C₁₃H₉AuCl₃N in #2; r²SCAN+rVV10; gold electric field gradient (Vzz) 12.3 ×10²¹ V/m²; (Vxx − Vyy)/Vzz at the Au site 0.60
KHgRhCl₆ in #163; r²SCAN+rVV10; mercury electric field gradient (Vzz) 8.90 ×10²¹ V/m²; (Vxx − Vyy)/Vzz at the Hg site 0.00
Zr₃PtGa₃ in #12; r2SCAN meta-GGA; platinum electric field gradient (Vzz) 20.0 ×10²¹ V/m²; (Vxx − Vyy)/Vzz at the Pt site 0.34
Fe2Pt6Au in C2/m; r2SCAN meta-GGA; gold electric field gradient (Vzz) -12.1 ×10²¹ V/m²; (Vxx − Vyy)/Vzz at the Au site 0.15; abs(CQ) for Au 161 MHz; Au NQR frequency ν_NQR (highest line) 80.6 MHz
La₃Au in #62; r2SCAN meta-GGA; gold electric field gradient (Vzz) 29.8 ×10²¹ V/m²; (Vxx − Vyy)/Vzz at the Au site 0.06; abs(CQ) for Au 394 MHz; Au NQR frequency ν_NQR (highest line) 197 MHz
C₃H₁₀Br₃HgN in #14; r²SCAN+rVV10; mercury electric field gradient (Vzz) 35.3 ×10²¹ V/m²; (Vxx − Vyy)/Vzz at the Hg site 0.19
Ti₃RuIr₂ in #123; r2SCAN meta-GGA; iridium electric field gradient (Vzz) -1.18 ×10²¹ V/m²; (Vxx − Vyy)/Vzz at the Ir site 0.00
Sr2IrC in Immm; r²SCAN+rVV10; iridium electric field gradient (Vzz) -89.5 ×10²¹ V/m²; (Vxx − Vyy)/Vzz at the Ir site 0.01
LaIrPdSn2 in P4/nmm; r2SCAN meta-GGA; iridium electric field gradient (Vzz) -5.18 ×10²¹ V/m²; (Vxx − Vyy)/Vzz at the Ir site 0.00
Ni₂IrSi in #69; r2SCAN meta-GGA; iridium electric field gradient (Vzz) -7.92 ×10²¹ V/m²; (Vxx − Vyy)/Vzz at the Ir site 0.56; abs(CQ) for Ir 156 MHz; Ir NQR frequency ν_NQR (highest line) 82.0 MHz
YPt₃Ga₃ in #148; r2SCAN meta-GGA; platinum electric field gradient (Vzz) 16.6 ×10²¹ V/m²; (Vxx − Vyy)/Vzz at the Pt site 0.10
CaRhIr₂B₂ in #65; r2SCAN meta-GGA; rhodium electric field gradient (Vzz) -1.28 ×10²¹ V/m²; (Vxx − Vyy)/Vzz at the Rh site 0.88
HgBeSe₂ in #115; r2SCAN meta-GGA; mercury electric field gradient (Vzz) -15.7 ×10²¹ V/m²; (Vxx − Vyy)/Vzz at the Hg site 0.00; abs(CQ) for Hg 147 MHz; Hg NQR frequency ν_NQR (highest line) 73.3 MHz
BaAuInGe₂ in #107; r2SCAN meta-GGA; gold electric field gradient (Vzz) -1.80 ×10²¹ V/m²; (Vxx − Vyy)/Vzz at the Au site 0.00
La₂YAuTe₅ in #36; r²SCAN+rVV10; gold electric field gradient (Vzz) 13.6 ×10²¹ V/m²; (Vxx − Vyy)/Vzz at the Au site 0.41; abs(CQ) for Au 180 MHz; Au NQR frequency ν_NQR (highest line) 92.3 MHz
La6RuIr2Au in R3; r2SCAN meta-GGA; gold electric field gradient (Vzz) -12.2 ×10²¹ V/m²; (Vxx − Vyy)/Vzz at the Au site 0.00